Within HSE, N3≡Ga• + NH2 near the polar-face SiO2/GaN interface (0.7 Å into the GaN from interface 1, the Ga face, (0001), of GaN against SiO2) (remark: one site in one model; its depth differs with its charge; this method missed its lab check) is found to have an isotropic N-14 hyperfine coupling constant of the atom with the largest spin density, charge state +1 of 41.3 MHz.